D03 triiron silicide | r2SCAN | net magnetization: 1.64 μB/atom; vs experiment: saturation moment per atom 1.21 μB (D0_3 (AlFe3 type), 6.5 K)
SnTl3Ca4 (P4/mmm) | r2SCAN | net magnetization: 0.00 μB/atom
SnTi5N (C2/m) | r2SCAN | net magnetization: 0.00 μB/atom
FeMn2B2 (Cmmm) | r2SCAN | net magnetization: 1.30 μB/atom
PZT 25/75 (I4mm) | r2SCAN | net magnetization: 0.00 μB/atom
Ta2N3F (P-1) | r2SCAN | net magnetization: 0.00 μB/atom
Be11Pt5Ti8 (Pmm2) | r2SCAN (remark: the magnetic order is undecided) | net magnetization: 0.00 μB/atom
Be2Ni2CoHo (Cmmm) | r2SCAN (remark: 4f moments left out) | net magnetization: 0.00 μB/atom
Sn2Ti6N (I4/mmm) | r2SCAN (remark: the magnetic order is undecided) | net magnetization: 0.00 μB/atom
Pd2Mg2Si (C2/c) | r2SCAN | net magnetization: 0.00 μB/atom
Ti2ZrGaBiPb3O12 (P4_2mc) | r2SCAN | net magnetization: 0.00 μB/atom
TlPbBiMg3In2O12 (R3) | r2SCAN | net magnetization: 0.00 μB/atom
Ta6C2N (P-31m) | r2SCAN+rVV10 | net magnetization: 0.00 μB/atom
Be4PtRh (F222) | r2SCAN | net magnetization: 0.00 μB/atom
Ti3WB4 (Pmmm) | r2SCAN | net magnetization: 0.00 μB/atom
BeBa2Si2O7 (P-42_1m) | r2SCAN | net magnetization: 0.00 μB/atom